First-principles data

Crystal; Symmetry; System; Functional; Result
MgAu6; No. 123; Ag at the Au position (8-fold site), 1 in 24; r2SCAN+SOC; density of states within about 0.4 eV of the Fermi energy 0.274 states/eV per atom
Sc4PtIn3; P4/mmm; neutral In-on-Pt antisite, 32-atom cell; hybrid DFT (HSE06); density of states within about 0.4 eV of the Fermi energy 0.584 states/eV per atom
Au2AgTe4; C2/c; neutral Au-on-Ag antisite, 28-atom cell; DFT (r2SCAN); density of states within about 0.4 eV of the Fermi energy 0.364 states/eV per atom
Sc3PtZn3Si2; No. 157; -; DFT (r2SCAN); density of states within about 0.4 eV of the Fermi energy 0.366 states/eV per atom
ZrPd14Au; P4/mmm; neutral Pd vacancy (site 2 of 5), 32-atom cell; DFT-PBEsol; density of states within about 0.4 eV of the Fermi energy 1.168 states/eV per atom
LaCuO3; Imma; Zn substituting for Cu, 1 in 8; DFT (r2SCAN); density of states within about 0.4 eV of the Fermi energy 0.236 states/eV per atom
TiAlCu3; No. 160; -; DFT (r2SCAN); "density of states within about 0.4 eV of the Fermi energy 0.530 states/eV per atom; spin polarization P close to the Fermi level 26.88 %; highest spin magnetic moment among all atomic sites 0.314 μB"
CaY2ZrAs4; No. 10; neutral Ca vacancy, 32-atom cell; r2SCAN+SOC; density of states within about 0.4 eV of the Fermi energy 0.274 states/eV per atom